Calculated properties

ZnGa2Se3S (Cm) was studied in DFT-r2SCAN, where its volume equals 23.2 A^3/atom.

LuRu2P2 (I4/mmm, tetragonal) was studied in DFT-HSE06 (remark: without LO-TO splitting), where its highest-frequency Γ mode without LO–TO splitting equals 472 cm⁻¹.

Within optB88-vdW, InGaAlBAsN3 (P1, triclinic) (remark: doubtful) is found to have a mh* (harmonic average over directions) of 0.643 m₀.

Within MS2, Ca2AuP (Fm-3m, cubic) is found to have a mh* (harmonic average over directions) of 0.100 m₀.